At the LDA level, a 2D slab of monoclinic PbGeAs2 (space group Cm, No. 8) (1 layer thick) (remark: doubtful: it includes the strain energy of another functional's geometry) shows an E_form of 0.25 eV/atom.

At the SevenNet-l3i5+D3(BJ) (machine-learned potential) level, a sheet of WMo3S8 (space group Pm) (1 layer) shows an E_form of -0.91 eV/atom.